Calculated properties

Rb₃GdHf₂O₄N₂ in No. 12, (131) surface
functional: DFT (r2SCAN)
surface energy per unit area: 0.58 J/m^2

ThScCu₄ in No. 216, (211) surface
functional: DFT (r2SCAN)
surface energy per unit area: 1.44 J/m^2

Mg₄Ni₃O₈ in No. 139, (101) surface
functional: DFT (r2SCAN)
surface energy per unit area: 2.44 J/m^2

Cs₈TlPb₈Br₂₃ in No. 8, (100) surface
functional: r2SCAN+rVV10
remark: perhaps lowered by a distortion
surface energy per unit area: 0.21 J/m^2

TlFe(CO₃)(TeO₃) in No. 1, (001) surface
functional: r2SCAN+U+rVV10
remark: may be polar
surface energy per unit area: 0.28 J/m^2

RbLa₄InTe₄ in No. 12, (102̄) surface
functional: r2SCAN+rVV10
surface energy per unit area: 0.55 J/m^2

SrLu₂Ga₂OS₆ in No. 149, (101̄1) surface
functional: r2SCAN+rVV10
remark: may be polar
surface energy per unit area: 0.75 J/m^2

MgSO₄ (anhydrous magnesium sulfate) in No. 88, (001) surface
functional: DFT (r2SCAN)
surface energy per unit area: 0.09 J/m^2

RbSbO3 in R-3, (0001) surface
functional: r2SCAN+rVV10
surface energy per unit area: 0.30 J/m^2

BeZnGe₂As₄ in No. 7, (100) surface
functional: DFT (r2SCAN)
surface energy per unit area: 0.68 J/m^2

P₂O₃ (phosphorus(III) oxide) in No. 4, (100) surface
functional: r2SCAN+rVV10
remark: perhaps lowered by a distortion
surface energy per unit area: 0.91 J/m^2

CuAl₃PN₅ in No. 20, (111) surface
functional: DFT (r2SCAN)
remark: may be polar
surface energy per unit area: 2.46 J/m^2